Simulation summary

| Compound | Case | Functional | Remark | Shortest N-W distance [Å] | Bader charge of the N solute [e] | Expansion normal to the boundary, relative to the clean one [Å] |
|---|---|---|---|---|---|---|
| N impurity in a Σ13 [001](510) symmetric tilt boundary of BCC W | interstitial segregant, 3.91 atoms/nm² of boundary | r2SCAN | the solute changed the boundary's structure | 1.96 | -1.54 | 0.10 |